Simulation summary

rutile GeO2 (No. 136), copper interstitial migration, path: the lowest for long-range travel along one line, charge +1 / DFT-HSE06 (remark: a rival form or path lies close; not checked against measurements) / migration volume (positive if pressure raises the barrier): 1.2 Å³ / slope of the migration barrier with tensile biaxial strain in the (001) plane: -40 meV/% / slope of the migration barrier with tensile strain under uniaxial stress along [100] (minimum over orientations): -47 meV/% / slope of the migration barrier with tensile strain under uniaxial stress along [100] (maximum over orientations): 25 meV/%